crystal  system  functional  remark  result
H3PO4-induced splitting of NbO(OH)2-ONbO(OH)2 (Nb2O5 model cluster) at its Nb–O bond under aqueous conditions  3 additional explicit H₂O, etchant at 1 mol L⁻¹, path starting with binding of the new group at the metal center  PBE0-D3(BJ)/SMD//B3LYP-D4  this method missed its lab check; includes the metal's uptake of water; the metal may hold too few waters; forms with a further bridge, which can be much lower, were left out  reactant-complex free energy at 25 °C, referenced to the free reactants -14.5 kJ mol⁻¹; free energy of the Nb–O bond-forming transition state TS1 relative to the isolated reactants at 25 °C -0.2 kJ mol⁻¹; G_rel of the intermediate after coordination of a new non-water ligand to the metal and before bond cleavage (25 °C, reference: separated reactants) -40.8 kJ mol⁻¹; ΔG(isolated reactants → transition state 2) for cleavage of the Nb–O bond at 25 °C -10.2 kJ mol⁻¹; G(product complex) − G(separated reactants) at 25 °C -23.2 kJ mol⁻¹
wet chemical oxidation of the Si-Ge bond in SiGe (cluster model SiH3-GeH3) by ClO⁻ in water  one-step oxidation, [etchant] = 1 M, 3 extra explicit H2O  ωB97M-V/SMD//B3LYP-D4  this method missed its lab check; only the oxidant's O transfer was searched, and its Cl transfer may be much faster; ωB97M-V's barriers for Ge and SiGe are far above those from measured etch rates  Gibbs energy of activation at 25 °C taken as the largest increase from the reactants or any preceding minimum 62.1 kJ mol⁻¹; decadic logarithm of the Eyring–Polanyi rate per bond in s⁻¹ at 25 °C with etchant at 1 mol dm⁻³ 1.9; per-bond log_10(k_TST/L mol⁻¹ s⁻¹) at 25 °C in the dilute limit 1.9
bare Rh(111)  Cl atom (in Cl3W; bonded to W, and to Rh of the surface) of the adsorbed product of the step WCl4* → WCl3* + Cl* (earlier: WCl5 dissociates at its bond to Cl), coverage 1.01 per nm²  RPBE ΔSCF on r2SCAN+rVV10 geometries  not checked against measurements; the product may have lower forms  BE(Cl 2p3/2) + Φ(adsorbate-free surface) − BE(Cl 2p3/2, Cl bonded to H in HCl gas) -3.58 eV
clean β-Ga2O3(010)  ordered monolayer of the phosphonic acid C18H39O3P (R-PO(OH)2 → RPO3H* + H*, R = octadecyl, H* on a surface anion)  optB88-vdW on rev-vdW-DF2 geometries  this kind of calculation missed its lab check; at one density or more, protons moved, so the layer isn't quite the equation's product; at one density or more, includes a rearrangement of the surface  packing density with the lowest energy per molecule among 1.46, 2.91 and 4.37 1.46 molecules/nm²
Sr,Ta-codoped polar orthorhombic Hf0.5Zr0.5O2 (Pca2₁) with 6.25% Sr and 12.5% Ta on the cation sites  all stresses relaxed to zero, one SQS model Hf13Zr13Ta4Sr2O64, homogeneous (not domain-wall) switching with polar and spacer layers swapped  DFT (r2SCAN)  the same calculation in r2SCAN+rVV10 missed its lab check; another path to the same state is lower; real films switch at far lower fields  intrinsic coercive field for forward switching, from the steepest slope of the energy path 6.6 MV/cm; ideal coercive field from the steepest point of the switching energy profile, backward 10.5 MV/cm
α-cristobalite SiO2(101) with 4.9 single silanols per nm²  band of the bend of OH bonded to Hf and Si (mixed with the Si-O stretch of OH bonded to Si; bend of OH bonded to Si; the higher in wavenumber of 2 such; 2 modes per cell) at the reacting site before the step Hf-O-H* + ZrCl4 → Hf-O-ZrCl3* + HCl (earlier: HfCl4 binds at O-H and loses Cl as HCl, then H2O replaces the grafted group's Cl with OH, releasing HCl (three times)), 1.6 nm² cell  r2SCAN+rVV10  -  assigned motion's contribution to the vibrational band 34 %
surface-hydroxylated α-Al2O3(0001) with bridge-bonded OH at an areal density of 15.3 nm⁻²  band of the skeletal bend at CH bonded to two C (mixed with the C-C stretch of CH bonded to two C; skeletal bend at C bonded to two C and Si; the 2nd highest in wavenumber of 4 such; one mode per cell) at the reacting site after the step O-H* + SiPh(OMe)3 → O-SiPh(OMe)2* + MeOH, cell area 1.4 nm²  r2SCAN+rVV10  the product may have lower forms  assigned motion's contribution to the vibrational band 44 %
bimolecular gas-phase exchange InCl3 + SiH(CH3)3 → InHCl2 + SiCl(CH3)3  -  PBE0-D3(BJ)//ωB97X-D3(BJ)  not checked against measurements  reaction enthalpy ΔH_r (298 K) -27.6 kJ mol⁻¹